compound	symmetry	system	method	result
Rh2PtNiAl4	R-3m	+4.5% shear strain between [1-100] and [0001]	hybrid DFT (HSE06)	density of states N(E) averaged over approximately EF ± 0.2 eV 0.290 states/eV per atom; E_strain -5.921 meV per atom; shear stress -0.960 GPa
FeRhNi	I4mm	-	DFT (PBEsol)	longitudinal sound speed in the polycrystalline material 5.862 km/s; polycrystalline transverse sound velocity 3.147 km/s; elastic Debye temperature θD 459.4 K
ordered Ca2AuAs0.5P0.5	P2/m	-	hybrid DFT (HSE06)	calculated band gap Eg 0.4 eV
Pd2RhIn3	P-3m1	-	hybrid DFT (HSE06)	E_f -0.7 eV per atom
Ir2In2B	Immm	at 4.5 GPa	r2SCAN+SOC	volume 16 A^3/atom
CdHe2TiF6	Fm-3m	-	DFT (PBEsol)	softest optical mode frequency at q = 0 (negative if unstable) 35.64 cm-1; average high-frequency dielectric constant 2.416; static refractive index n(0) averaged over directions 1.554; optical anisotropy Δn (ne − no) 0.000
ScBiO4	Cmmm	-	hybrid DFT (HSE06)	calculated band gap Eg 1.7 eV
ordered YSi0.75Ge0.25	Cm	-	PET-OMat-S (machine-learned potential)	highest zone-center phonon frequency of the computed cell 321.2 cm-1; mixing enthalpy with respect to Cmcm YSi and Cmcm YGe 6.377 meV per atom